Computed values

4H-silicon carbide, Sc substitutional on Si adjacent to a P substitutional on Si (Sc_Si–P_Si), 4H polytype, charge +1, spin 1/2, on the quasi-cubic site of Si and the quasi-cubic site of Si, about C1 symmetry, nucleus: Si with 4 C at 1.86 to 1.88 Å, 1.86 Å from the atom with the most spin
functional: HSE06 hybrid DFT
remark: the isotropic part lacks core polarization
²⁹Si A-tensor principal component of least magnitude: 26.8 MHz
intermediate-magnitude principal value of the ²⁹Si hyperfine tensor: 29.1 MHz
silicon-29 hyperfine interaction along the principal axis of strongest coupling: 30.6 MHz